First-principles data

At the DFT-r2SCAN level, RbGeCl3 in P21/m shows a highest vibration at Γ, without the longitudinal shift of 324 cm⁻¹, a strongest Raman line between 120 and 400 cm⁻¹ of 252 cm⁻¹, a scattering efficiency of the strongest Raman line between 120 and 400 cm⁻¹ of 331.3 10⁻⁹ per cm and steradian, a scattering efficiency of all the Raman lines between 120 and 400 cm⁻¹, longitudinal ones aside of 709.3 10⁻⁹ per cm and steradian and a share of the strongest Raman line between 120 and 400 cm⁻¹ in the spectrum's area of 43 %.
At the r2SCAN+rVV10 level, LiBaF3 in Pm-3m shows a highest vibration at Γ, without the longitudinal shift of 393 cm⁻¹, a frequency of the strongest infrared line of 393 cm⁻¹, a share of the strongest infrared line in the strength of all of 48 %, a strength of the strongest infrared line of 655 km/mol per formula unit and a strength per volume of all the infrared lines of 22.10 km/mol per Å³.
According to DFT-r2SCAN, MgInP8 in P-1 has a highest vibration at Γ, without the longitudinal shift of 436 cm⁻¹, a lowest optical vibration of 64 cm⁻¹ and a root-mean-square frequency of the vibrations of 280 cm⁻¹.
At the r2SCAN+rVV10 level, MoO2F2 in Cmcm shows a highest vibration at Γ, without the longitudinal shift of 904 cm⁻¹, a strongest Raman line between 120 and 400 cm⁻¹ of 353 cm⁻¹, a scattering efficiency of the strongest Raman line between 120 and 400 cm⁻¹ of 157.4 10⁻⁹ per cm and steradian, a scattering efficiency of all the Raman lines between 120 and 400 cm⁻¹, longitudinal ones aside of 452.0 10⁻⁹ per cm and steradian and a share of the strongest Raman line between 120 and 400 cm⁻¹ in the spectrum's area of 4 %.
At the DFT-r2SCAN level, ecandrewsite (ZnTiO3) shows a highest vibration at Γ, without the longitudinal shift of 705 cm⁻¹, a strongest Raman line between 120 and 400 cm⁻¹ of 334 cm⁻¹, a scattering efficiency of the strongest Raman line between 120 and 400 cm⁻¹ of 395.6 10⁻⁹ per cm and steradian, a scattering efficiency of all the Raman lines between 120 and 400 cm⁻¹, longitudinal ones aside of 1111.9 10⁻⁹ per cm and steradian and a share of the strongest Raman line between 120 and 400 cm⁻¹ in the spectrum's area of 17 %.
According to DFT-r2SCAN, Zr2CoH5 in P4/ncc has a highest vibration at Γ, without the longitudinal shift of 1427 cm⁻¹, a lowest optical vibration of 97 cm⁻¹ and a frequency of H in step with its own copies of 1187 cm⁻¹.
At the DFT-r2SCAN level, Ni3CdH in Pm-3m shows a highest vibration at Γ, without the longitudinal shift of 607 cm⁻¹, a lowest optical vibration of 140 cm⁻¹ and a frequency of H in step with its own copies of 603 cm⁻¹.
At the r2SCAN+rVV10 level, cubic BaCl2 in Fm-3m shows a highest vibration at Γ, without the longitudinal shift of 170 cm⁻¹, a strongest Raman line between 120 and 400 cm⁻¹ of 170 cm⁻¹, a scattering efficiency of the strongest Raman line between 120 and 400 cm⁻¹ of 145.1 10⁻⁹ per cm and steradian, a scattering efficiency of all the Raman lines between 120 and 400 cm⁻¹, longitudinal ones aside of 145.1 10⁻⁹ per cm and steradian and a share of the strongest Raman line between 120 and 400 cm⁻¹ in the spectrum's area of 100 %.
According to r2SCAN+rVV10, Cs2ThCl6 in P-3m1 has a highest vibration at Γ, without the longitudinal shift of 307 cm⁻¹, a strongest Raman line between 120 and 400 cm⁻¹ of 307 cm⁻¹, a scattering efficiency of the strongest Raman line between 120 and 400 cm⁻¹ of 82.2 10⁻⁹ per cm and steradian, a scattering efficiency of all the Raman lines between 120 and 400 cm⁻¹, longitudinal ones aside of 150.0 10⁻⁹ per cm and steradian and a share of the strongest Raman line between 120 and 400 cm⁻¹ in the spectrum's area of 25 %.
At the DFT-r2SCAN level, Rb2BaNb2O7 in C2/m shows a highest vibration at Γ, without the longitudinal shift of 811 cm⁻¹, a strongest Raman line between 120 and 400 cm⁻¹ of 187 cm⁻¹, a scattering efficiency of the strongest Raman line between 120 and 400 cm⁻¹ of 1345.5 10⁻⁹ per cm and steradian, a scattering efficiency of all the Raman lines between 120 and 400 cm⁻¹, longitudinal ones aside of 2042.7 10⁻⁹ per cm and steradian and a share of the strongest Raman line between 120 and 400 cm⁻¹ in the spectrum's area of 24 %.
According to DFT-r2SCAN, YRh2Zn3 in P6/mmm has a highest vibration at Γ, without the longitudinal shift of 261 cm⁻¹, a lowest optical vibration of 93 cm⁻¹ and a frequency of Y in step with its own copies of 111 cm⁻¹.
According to r2SCAN+rVV10, γ-SnF2 in P41212 has a highest vibration at Γ, without the longitudinal shift of 448 cm⁻¹, a strongest Raman line between 120 and 400 cm⁻¹ of 368 cm⁻¹, a scattering efficiency of the strongest Raman line between 120 and 400 cm⁻¹ of 104.9 10⁻⁹ per cm and steradian, a scattering efficiency of all the Raman lines between 120 and 400 cm⁻¹, longitudinal ones aside of 156.3 10⁻⁹ per cm and steradian and a share of the strongest Raman line between 120 and 400 cm⁻¹ in the spectrum's area of 27 %.